* Cu2ZnSiSe2S2 in Fmm2: r2SCAN average QTAIM charge of Cu 0.48 e, average QTAIM charge of Zn 0.90 e, average QTAIM charge of Si 2.37 e, average QTAIM charge of Se -0.97 e, average QTAIM charge of S -1.15 e
* manganese monoantimonide in Pmma: r2SCAN average QTAIM charge of Mn 0.46 e, average QTAIM charge of Sb -0.46 e
* Ti3Ru in Immm: r2SCAN average QTAIM charge of Ti 0.76 e, average QTAIM charge of Ru -2.28 e
* Nb₂OTe₄Cl₁₀ in P1̄: r2SCAN+rVV10 average QTAIM charge of Nb 2.55 e, average QTAIM charge of O -1.05 e, average QTAIM charge of Te 0.40 e, average QTAIM charge of Cl -0.57 e
* Li₃WRh₄ in I4/mmm: r2SCAN average QTAIM charge of Li 0.83 e, average QTAIM charge of W 0.95 e, average QTAIM charge of Rh -0.86 e
* Hf₂Cu₂In in P4/mbm: r2SCAN average QTAIM charge of Hf 1.49 e, average QTAIM charge of Cu -1.25 e, average QTAIM charge of In -0.50 e
* AgUCl₆ in C2/m: r2SCAN+rVV10 average QTAIM charge of Ag 0.67 e, average QTAIM charge of U 2.49 e, average QTAIM charge of Cl -0.53 e
* RbSrCdCl₅ in C2/c: r2SCAN+rVV10 average QTAIM charge of Rb 0.88 e, average QTAIM charge of Sr 1.63 e, average QTAIM charge of Cd 1.18 e, average QTAIM charge of Cl -0.74 e
* La3Ga2Al4 in C2/m: r2SCAN average QTAIM charge of La 1.42 e, average QTAIM charge of Ga -1.98 e, average QTAIM charge of Al -0.07 e
* La2Ni2I in P-6m2: r2SCAN+rVV10 average QTAIM charge of La 1.34 e, average QTAIM charge of Ni -0.92 e, average QTAIM charge of I -0.84 e
* BiTi₂TaO₈ in C2/m: r2SCAN average QTAIM charge of Bi 2.06 e, average QTAIM charge of Ti 2.31 e, average QTAIM charge of Ta 3.05 e, average QTAIM charge of O -1.22 e
* Cu₃WSe₄ in P4̄3m: r2SCAN average QTAIM charge of Cu 0.40 e, average QTAIM charge of W 1.17 e, average QTAIM charge of Se -0.59 e